First-principles data

Q: What does TPSS give for ZrTiCaSrO6 in F-43m, #216?
A: The average volume per atom is 13.0 Å³/atom.

Task: estimate the DFT (PBE) result for TaSiC2 in P3m1, #156 (+3% biaxial strain in the (0001) plane).
Answer: average volume per atom 13.0 Å³/atom

Q: What does PET-OMAD-S (machine-learned potential) give for InScN2 in Pna21?
A: The average volume per atom is 14.8 Å³/atom.

Task: estimate the DFT (PBE) result for Pt2VZrSi2 in Pmn2_1, #31 (spins alternating (001) planes).
Answer: average volume per atom 15.5 Å³/atom